| Formula | Case | Theory | Nearest-neighbour distance from the molecule's Hf to surface Co [Å] | Nearest-neighbour distance from the molecule's N to surface Co [Å] | Height of the precursor Hf atom above the topmost heavy atom of the undisturbed layer [Å] | Q_Bader(adsorbate) [e] |
|---|---|---|---|---|---|---|
| bare Co(0001) | tetrakis(dimethylamido)hafnium adsorbed on a full inhibitor layer of trimethoxy(propyl)silane (bound by Si(nPr)(OMe)3 → SiC6H15O3* + ½ H2; 1.4 per nm²), less one molecule per cell,, 1.47 nm² cell | r2SCAN+rVV10 | 2.87 | 2.01 | -1.3 | 0.01 |